First-principles data

tetragonal intermetallic Ti4TaAl3 (space group P4/mmm) was studied in r2SCAN, where its interband ε2 (3 eV) equals 15 and its interband ε2 (5 eV) equals 7.6.